DFT results

Within PBEsol ΔSCF on r2SCAN+rVV10 geometries, a Zr atom (bonded to 4 O, and to O of the surface) of intact adsorbed Zr(OiPr)4 on α-cristobalite SiO₂(101) with 4.9 Q³ silanols/nm² (at a coverage of 0.61/nm²) (remark: its lab check passed, but had no case like this; its calibration, in a metal, may not carry over; at best metastable, as a reacted form is lower; less sure for a transition metal in a compound) is found to have a binding energy E_b of the zirconium 3d5/2 level with respect to the vacuum level of the surface without adsorbates (calibrated to one measured line) of 186.24 eV.
Within HSE06 ΔSCF on r2SCAN+rVV10 geometries, a Zr atom (bonded to 4 Cl, and to 2 O of the surface) of intact adsorbed ZrCl4 on pristine monoclinic HfO₂(001) (at a coverage of 0.95/nm²) (remark: its lab check passed, but had no case like this; the surface is metastable, as it has a lower form; partly dissociated, with a bond stretched by over 18%; its calibration, in a metal, may not carry over; a bond of the surface opens; less sure for a transition metal in a compound) is found to have a binding energy E_b of the zirconium 3d5/2 level with respect to the vacuum level of the surface without adsorbates (calibrated to one measured line) of 187.62 eV.
A surface Zr atom (bonded to 6 O, and to Cl of the adsorbate; 1.3 Å below the adsorbate-free surface's top heavy atom; one of 3 alike) beside reacted SOCl2 (split into ClOS (on O and Zr) and Cl (on Zr)) on bare monoclinic ZrO2(-111) (coverage 0.75 per nm²) was studied in HSE06 ΔSCF on r2SCAN+rVV10 geometries (remark: its lab check passed, but had no case like this; its calibration, in a metal, may not carry over; other products may be lower; less sure for a transition metal in a compound), where its binding energy E_b of the zirconium 3d5/2 level with respect to the vacuum level of the surface without adsorbates (calibrated to one measured line) equals 186.82 eV.
Within HSE06 ΔSCF on r2SCAN+rVV10 geometries, a Zr atom (in C4H13N2OZr; bonded to 2 N and O, and to 3 O of the surface) of the adsorbed product of the step O-Zr(NMe2)3* + H2O → O-Zr(NMe2)2(OH)* + HNMe2 (earlier: Zr(NMe2)4 binds at O-H and loses NMe2 as HNMe2) on hexagonal La₂O₃(0001) hydroxylated to 10.0 OH groups/nm² (at a coverage of 0.83/nm²) (remark: its lab check passed, but had no case like this; one of several forms of this termination; the surface is metastable, as it has a lower form; its calibration, in a metal, may not carry over; the product may have lower forms; a little less sure, as it converged slowly; less sure for a transition metal in a compound) is found to have a binding energy E_b of the zirconium 3d5/2 level with respect to the vacuum level of the surface without adsorbates (calibrated to one measured line) of 184.17 eV.